DFT results

| compound | case | functional | remark | result |
|---|---|---|---|---|
| amorphous In-Ga-O with In:Ga = 2:1 | O atom (bonded to 2 In and 1 Ga; 2.82 Å from the defect) at an O vacancy holding one H (charge +1; as H on metal; the missing O was bonded to 2 In and 1 Ga; nearest metals Ga at 1.9 Å, In at 2.1 Å, In at 2.4 Å, Ga at 3.0 Å and In at 3.1 Å) | LAK on r2SCAN geometries | such values missed their lab check; a learned potential made the glass | quadrupole coupling C_Q of ¹⁷O 5.23 MHz |
| amorphous In-Ga-Zn oxide (In:Ga:Zn = 10:1:1) | O atom (bonded to 3 In; 3.14 Å from the defect) at an O vacancy holding two H (charge +2; as one H on metal and a hydroxyl; the missing O was bonded to 2 Ga and 1 Zn; nearest metals Ga at 1.8 Å, Zn at 1.9 Å, Ga at 2.8 Å, Ga at 3.2 Å and In at 3.5 Å) | LAK on r2SCAN geometries | such values missed their lab check; a learned potential made the glass; the sign means little, as η is near 1 | quadrupole coupling C_Q of ¹⁷O 4.00 MHz |
| a-InGaZnO (In:Ga:Zn = 3:2:1) | O atom (bonded to 2 In, 1 Ga and 1 Zn; 2.62 Å from the defect) at an O vacancy (charge 0; the missing O was bonded to 1 In, 1 Ga and 1 Zn; nearest metals Zn at 1.5 Å, Ga at 1.7 Å, In at 2.5 Å, In at 3.1 Å and Ga at 3.4 Å) | r2SCAN | such values missed their lab check; a learned potential made the glass | quadrupole coupling C_Q of ¹⁷O -2.40 MHz; field-gradient asymmetry η 0.78 |
| amorphous In-Ga-O with In:Ga = 1:2 | O atom (bonded to 1 In and 3 Ga; 2.74 Å from the defect) at an O vacancy holding one H (charge +1; as H on metal; the missing O was bonded to 2 In and 1 Ga; nearest metals Ga at 1.9 Å, In at 2.7 Å, Ga at 3.0 Å, Ga at 3.2 Å and In at 3.2 Å) | r2SCAN | such values missed their lab check; a learned potential made the glass | quadrupole coupling C_Q of ¹⁷O 2.50 MHz; field-gradient asymmetry η 0.69 |
| amorphous In-Zn-O with In:Zn = 1:2 | O atom (bonded to 2 In and 2 Zn; 2.77 Å from the defect) at an O vacancy with two H 4.3 Å away (charge 0; as two H on metals; the missing O was bonded to 4 In; the metals nearest to the vacant site are In at 2.2 Å, In at 2.7 Å, In at 2.7 Å, In at 2.9 Å and Zn at 3.0 Å) | LAK on r2SCAN geometries | such values missed their lab check; a learned potential made the glass; includes a lasting rearrangement of the glass | quadrupole coupling C_Q of ¹⁷O 2.12 MHz |
| amorphous Ga-Zn oxide (Ga:Zn = 2:1) | O atom (bonded to 2 Ga and 1 Zn at 1.82 to 1.96 Å), defect-free, quenched sample 3 | r2SCAN with semicore states | such values missed their lab check; a learned potential made the glass | quadrupole coupling C_Q of ¹⁷O 5.90 MHz |
| amorphous In-Ga-Zn oxide (In:Ga:Zn = 4:1:1) | O atom (bonded to 4 In; 3.11 Å from the defect) at an O vacancy holding one H (charge +1; as H on metal; the missing O was bonded to 3 In; nearest metals In at 2.1 Å, In at 2.2 Å, In at 2.9 Å, In at 3.7 Å and In at 3.7 Å) | HSE06 on r2SCAN geometries | such values missed their lab check; a learned potential made the glass | quadrupole coupling C_Q of ¹⁷O 2.48 MHz |
| amorphous Ga-Zn-O with Ga:Zn = 1:1 | O atom (bonded to 2 Ga and 1 Zn; 3.13 Å from the defect) at an O vacancy (charge 0; the missing O was bonded to 2 Ga and 1 Zn; nearest metals Ga at 1.5 Å, Ga at 1.7 Å, Ga at 3.5 Å, Ga at 3.6 Å and Zn at 3.6 Å) | HSE06 on r2SCAN geometries | such values missed their lab check; a learned potential made the glass; includes a lasting rearrangement of the glass | quadrupole coupling C_Q of ¹⁷O 5.45 MHz |
| amorphous In-Ga oxide (In:Ga = 1:5) | O atom (bonded to 3 Ga; to 4 Ga without the defect; 3.33 Å from the defect) at interstitial H (charge +1; as a hydroxyl; nearest metals Ga at 2.5 Å, Ga at 2.6 Å, In at 2.7 Å, Ga at 3.2 Å and Ga at 3.4 Å) | r2SCAN | such values missed their lab check; a learned potential made the glass; includes a lasting rearrangement of the glass | quadrupole coupling C_Q of ¹⁷O 3.55 MHz; field-gradient asymmetry η 0.45 |
| amorphous In-Ga-Zn oxide (In:Ga:Zn = 2:3:1) | O atom (bonded to 2 In, 1 Ga and 1 Zn; 3.72 Å from the defect) at an O vacancy with one H 5.5 Å away (charge +1; as H on metal; the missing O was bonded to 1 In and 2 Ga; the metals nearest to the vacant site are Ga at 1.8 Å, Ga at 2.1 Å, In at 2.3 Å, Ga at 2.8 Å and Ga at 3.3 Å) | HSE06 on r2SCAN geometries | such values missed their lab check; a learned potential made the glass; the sign means little, as η is near 1 | quadrupole coupling C_Q of ¹⁷O -2.38 MHz |
| amorphous In-Ga-O with In:Ga = 3:1 | O atom (bonded to 4 In; 3.31 Å from the defect) at an O vacancy (charge +2; the missing O was bonded to 2 In and 1 Ga; nearest metals Ga at 2.0 Å, In at 2.5 Å, In at 3.0 Å, In at 3.2 Å and Ga at 3.4 Å) | HSE06 on r2SCAN geometries | such values missed their lab check; a learned potential made the glass; includes a lasting rearrangement of the glass | quadrupole coupling C_Q of ¹⁷O -1.63 MHz |
| a-InGaZnO (In:Ga:Zn = 2:1:3) | O atom (bonded to 3 In and 1 Zn; 3.52 Å from the defect) at an O vacancy (charge +2; the missing O was bonded to 2 In and 1 Zn; nearest metals Zn at 2.3 Å, In at 2.3 Å, In at 2.8 Å, In at 3.1 Å and In at 3.2 Å) | LAK on r2SCAN geometries | such values missed their lab check; a learned potential made the glass | quadrupole coupling C_Q of ¹⁷O -2.99 MHz |
| amorphous Ga-Zn-O with Ga:Zn = 1:5 | O atom (bonded to 1 Ga and 3 Zn; 2.79 Å from the defect) at an O vacancy (charge +2; the missing O was bonded to 2 Ga and 1 Zn; nearest metals Zn at 2.3 Å, Ga at 2.9 Å, Ga at 2.9 Å, Zn at 3.0 Å and Zn at 3.2 Å) | r2SCAN | such values missed their lab check; a learned potential made the glass; includes a lasting rearrangement of the glass | quadrupole coupling C_Q of ¹⁷O 2.46 MHz; field-gradient asymmetry η 0.81 |
| amorphous In-Zn oxide (In:Zn = 2:1) | O atom (bonded to 3 In and 1 Zn at 2.11 to 2.22 Å), defect-free, quenched sample 7 | LAK on r2SCAN geometries | such values missed their lab check; a learned potential made the glass | quadrupole coupling C_Q of ¹⁷O 2.64 MHz |
| amorphous In-Zn-O with In:Zn = 5:1 | O atom (bonded to 3 In; 3.46 Å from the defect) at an O vacancy (charge +2; the missing O was bonded to 3 In; nearest metals In at 2.3 Å, In at 2.5 Å, In at 3.0 Å, In at 3.6 Å and In at 3.7 Å) | LAK on r2SCAN geometries | such values missed their lab check; a learned potential made the glass; includes a lasting rearrangement of the glass | quadrupole coupling C_Q of ¹⁷O -3.60 MHz |
| a-InGaZnO (In:Ga:Zn = 1:4:1) | O atom (bonded to 1 In and 2 Ga; 2.73 Å from the defect) at an O vacancy with one H 3.1 Å away (charge -1; as H on metal; the missing O was bonded to 3 Ga; the metals nearest to the vacant site are Ga at 1.6 Å, Ga at 2.3 Å, Ga at 2.6 Å, Ga at 3.0 Å and Zn at 3.2 Å) | r2SCAN | such values missed their lab check; a learned potential made the glass; it may ionize in a larger cell; metals trap two of the electrons, and in HSE06 such forms are almost never as stable as charge +1; includes a lasting rearrangement of the glass | quadrupole coupling C_Q of ¹⁷O 4.55 MHz; field-gradient asymmetry η 0.62 |